DFT results

Compound; Space group; System; Method; Remark; Number density of defects degrading the 300 K lattice thermal conductivity by 10% [cm⁻³]; Number density of defects degrading the 300 K lattice thermal conductivity by 50% [cm⁻³]
diamond cubic Si; Fd-3m; Ta on Si's site, charge +1, Ta relaxed off the site, no free-carrier scattering; r²SCAN + T-matrix and Boltzmann transport; this method missed its lab check on dopants that give free carriers; 1.2e+18; 2.6e+19
zincblende AsGa; F-43m, #216; gadolinium substitutional on gallium, charge-neutral; HSE06 (partly with r²SCAN force constants) + T-matrix and Boltzmann transport; "the same calculation in r2SCAN missed its lab check; from a small supercell, whose images affect the defect strongly"; 2.6e+18; 7e+19
3C-CSi; -; phosphorus interstitial, q = +5, without phonon-carrier scattering; r²SCAN + T-matrix and Boltzmann transport; "this method missed its lab check on dopants that give free carriers; the defect's scattering is probably a little low; may not be converged in the phonon mesh"; 5.4e+18; 1.1e+20
B3 AlAs; -; As vacancy, q = +3, without phonon-carrier scattering; HSE06 (partly with r²SCAN force constants) + T-matrix and Boltzmann transport; "the same calculation in r2SCAN missed its lab check on dopants that give free carriers; the defect's scattering is probably a little low; a lower structure may have been missed; this charge state may not be the stable one"; 1.4e+18; 1.7e+19
zincblende AsIn; F-43m, #216; gallium substitutional on indium, charge-neutral; PBEsol (partly with r²SCAN force constants) + T-matrix and Boltzmann transport; "the same calculation in r2SCAN missed its lab check; the host's gap nearly or wholly closes in this functional"; 4.4e+19; 9e+20
zincblende GaP; -; germanium substitutional on phosphorus, q = -1, without phonon-carrier scattering; HSE06 (partly with r²SCAN force constants) + T-matrix and Boltzmann transport; "the same calculation in r2SCAN missed its lab check on dopants that give free carriers; the defect's scattering is probably a little low"; 8.6e+18; 1.5e+20
monoclinic HfO2; P21/c; Si on Hf's site, charge -2, no free-carrier scattering, averaged over directions; HSE06 (partly with r²SCAN force constants) + T-matrix and Boltzmann transport; "the same calculation in r2SCAN missed its lab check on dopants that give free carriers; the defect's scattering is probably a little low; the host's anharmonic force constants fit less well than usual"; 4.7e+19; 6.6e+20
α-Al₂O₃; R-3c, #167; arsenic substitutional on aluminum, +2 charge state, excluding phonon scattering by free carriers, isotropic average; HSE06 (partly with r²SCAN force constants) + T-matrix and Boltzmann transport; "the same calculation in r2SCAN missed its lab check on dopants that give free carriers; the defect's scattering is probably a little low"; 5.2e+19; 9.7e+20
diamond (C); -; substitutional iodine impurity, q = +1, without phonon-carrier scattering; r²SCAN + T-matrix and Boltzmann transport; this method missed its lab check on dopants that give free carriers; 8e+17; 1.1e+19
wurtzite GaN; -; zirconium substitutional on gallium, +1 charge state, excluding phonon scattering by free carriers, isotropic average; r²SCAN + T-matrix and Boltzmann transport; "this method missed its lab check on dopants that give free carriers; the defect's scattering is probably a little low"; 1.5e+19; 2e+20
diamond-cubic Ge; Fd-3m; Cr on Ge's site, charge -1, 3 unpaired electrons, no free-carrier scattering; PBEsol (partly with r²SCAN force constants) + T-matrix and Boltzmann transport; "the same calculation in r2SCAN missed its lab check on dopants that give free carriers; leaves out scattering by the defect's spin or reorientation; from a small supercell, whose images affect the defect strongly; the host's gap nearly or wholly closes in this functional"; 1.5e+18; 4.8e+19
wurtzite AlN; -; tantalum substitutional on aluminum, charge q = 0, 2S = 2, direction-averaged; PBEsol (partly with r²SCAN force constants) + T-matrix and Boltzmann transport; "the same calculation in r2SCAN missed its lab check; leaves out scattering by the defect's spin or reorientation"; 1.3e+18; 3.1e+19